Compound  Case  Method  Remark  ICOHP prior to modification, averaged over the intact Nb–Nb back bonds of a lifted surface Nb that ends up bound to 1 added S [eV]  Average ICOHP of the intact back bonds to Nb after modification, for a lifted surface Nb atom bonded to 1 added S [eV]
S-covered Nb(110) at a coverage of 13.0 S atoms/nm², starting from the clean surface  surface unit cell of 0.92 nm²  r2SCAN+rVV10  a rebuilt layer, which a real surface needn't reach; from a provisional projection  -1.94  -1.76